{"formula": "PSi", "case": "carbon incorporated on the phosphorus sublattice (site 2 of 3) in a sheet, 1 out of 18", "xc": "GGA-PBE", "remark": "doubtful", "net spin magnetization integrated over the cell [Bohr magnetons]": 0.500, "maximum spin magnetic moment on a single atom [Bohr magnetons]": 0.119}
{"formula": "zinc-blende InP", "sg": "F-43m", "case": "(110) surface, 8.4 Å film", "experiment": "ionisation energy 5.69 eV ((110) face, photothreshold)", "xc": "HSE06@PBE", "ionization potential [eV]": 5.6}
{"formula": "tetragonal CoGePd", "sg": "P4/nmm, No. 129", "case": "(1 0 0)-oriented surface, 5.4 Å thin film", "xc": "r²SCAN", "magnetic moment [μB per atom]": 0.5}
{"formula": "monoclinic ordered Mg₀.₈Zn₀.₂S", "sg": "C2/m, No. 12", "case": "(1 0 0)-oriented surface, 10.6 Å thin film", "xc": "GGA-PBE", "specific surface energy [J/m2]": 1.1}
{"formula": "orthorhombic ordered W₀.₂₅Mo₀.₇₅", "sg": "Cmme, No. 67", "xc": "GGA-PBE", "E_form [eV atom⁻¹]": 0.0}
{"formula": "hexagonal AlBaGe", "sg": "P-6m2, No. 187", "case": "gallium incorporated on the aluminum sublattice, (0001) biaxial strain ε∥ = +2.25% (ordered-cell indexing), 1 of 8 sublattice sites", "xc": "WC", "average DOS within approximately ±0.4 eV of the Fermi level [states/eV per atom]": 0.550}
{"formula": "MoCrC2", "sg": "P-3m1", "xc": "rev-vdW-DF2", "remark": "doubtful: it includes the strain energy of another functional's geometry", "E_form [eV atom⁻¹]": 0.0}
{"formula": "monoclinic ordered Zr₀.₅Ti₀.₅Si", "sg": "P2₁/m, No. 11", "xc": "GGA-PBEsol", "a [angstrom]": 5.138, "b-axis lattice constant [angstrom]": 3.698, "unit-cell edge length c [angstrom]": 6.735, "mass density [g/cm³]": 5.069, "mean NN distance [angstrom]": 2.530, "conventional unit cell angle β [°]": 91.21}